{"formula": "Cu at the Σ3 (112)[1-10] twin (coherent, symmetric tilt) in bcc Mo", "case": "substituting for Mo, 1.37 solute atoms per nm²", "xc": "r2SCAN + Landauer transport", "remark": "this method missed its lab check on pure metals' clean boundaries; may not be converged", "additional specific resistance due to the solute [fΩ m²]": 0.057, "specific resistance [fΩ m²]": 0.717, "mean electron reflection probability [%]": 46.3, "areal Landauer conductance [×10¹⁵ S/m²]": 0.6447}
{"formula": "H solute at the Cu Σ5(310)[001] STGB (fcc)", "case": "interstitial, 4.95 solute atoms per nm²", "xc": "PBEsol + Landauer transport", "remark": "the same calculation in r2SCAN missed its lab check on pure metals' clean boundaries; may not be converged", "additional specific resistance due to the solute [fΩ m²]": 0.102, "specific resistance [fΩ m²]": 0.253, "mean electron reflection probability [%]": 22.5, "areal Landauer conductance [×10¹⁵ S/m²]": 0.8896}